Computed values

Within r2SCAN+rVV10, Zr3TeBr7 in P3m1 is found to have a NN Zr–Br separation of 2.68 angstrom and a NN Zr–Te separation of 2.82 angstrom.
Within r2SCAN+rVV10, Ca6SbAs2I3 in #12 is found to have a NN Ca–As separation of 2.91 angstrom, a NN Ca–Sb separation of 3.05 angstrom and a NN Ca–I separation of 3.32 angstrom.
Within r2SCAN, Hf2Ir5Ge in Pbam is found to have a NN Ir–Ge separation of 2.60 angstrom and a NN Hf–Ir separation of 2.73 angstrom.
Within r2SCAN+rVV10, PbCa4Po5 in #139 is found to have a NN Ca–Po separation of 3.24 angstrom and a NN Pb–Po separation of 3.26 angstrom.